(110)-oriented TaW$_{4}$Ir$_{5}$ surface (P4/mmm, #123), slab thickness = 3.9 Å | PBEsol | theoretical band gap: 0.0 eV
Ge5Si11 (Cm), P substituting for Si (site 11 of 11), 1 in 22 | r2SCAN | lattice constant a: 25.36 Å | lattice constant b: 3.896 Å | lattice constant c: 6.742 Å | mean distance from the doped site to its 4 nearest neighbours: 2.367 Å | change in volume per atom: -0.614 %
YRu$_{2}$Zn$_{2}$C (P4/mmm, #123), substitutional P on the C site (P$_\text{C}$), 1 out of 4 | AM05 (remark: doubtful: it includes the strain energy of another functional's geometry) | substitution energy: -0.7 eV
(110)-oriented CaPtP surface (Pmc2$_{1}$, #26), slab thickness = 11.5 Å | r2SCAN | electron affinity: 3.5 eV